DFT results

HSE06-D3(BJ)//r2SCAN+rVV10 gives the reaction O-H* + VOCl3 → O-VOCl2* + HCl (first ligand exchange) on α-cristobalite SiO2(101) with 4.9 single silanols per nm² (1.63 nm² cell) (remark: r2SCAN+rVV10 missed its lab check on barriers) an activation barrier (from the adsorbed state) of 0.53 eV, a transition-state energy (relative to the separated reactants) of -0.03 eV, a reverse barrier (from the adsorbed products) of 0.63 eV and an overall barrier (largest rise from any state to a later one, desorption included) of 0.53 eV.

RPBE//r2SCAN+rVV10 predicts that the reaction O-H* + GaMe3 → O-GaMe2* + CH4 (first ligand exchange) on Si(100)-2×1 covered by OH and H (one each per dimer), same-side OH arrangement along the dimer row (1.18 nm² cell) (remark: r2SCAN+rVV10 missed its lab check on barriers) has an activation barrier (from the adsorbed state) of 0.55 eV, a transition-state energy (relative to the separated reactants) of 0.77 eV and a reverse barrier (from the adsorbed products) of 1.52 eV.